Calculated properties

Compound, Space group, Case, Functional, Remark, Hole mass (harmonic mean over directions) [m_e], expt.
SrZn3O4, R-3m, -, GGA-PBEsol, -, 0.985, -
ordered MgZr0.5Ti0.5O3, P4/mmm, -, GGA-PBE, doubtful, 1.639, -
2H-silicon carbide, P63mc, +2.25% shear deformation between [1-100] and [0001], DFT-LDA, -, 0.703, "unstrained SiC (6H, P63mc): hole mass = 1 m_e (single overall value)"
Hf2SiGeO8, Pmmm, -, GGA-PBE, -, 2.279, -
Ta3SbO10, Pmm2, uniaxial strain ε = +1.2% along [001], optB88-vdW, -, 2.123, -
ordered In1.5Ga0.5S3, R3, (0001) plane strained biaxially by +1.5%, GGA-PBEsol, doubtful: the gap is so narrow that the bands may be inverted, 0.678, -
ordered Si2.5Ge0.5N4, Pm, "+1.5% strain along [100], no Poisson relaxation", GFN1-xTB (tight binding), -, 1.699, -
RbLaS2, R-3m, -, GGA-PBE, -, 0.778, -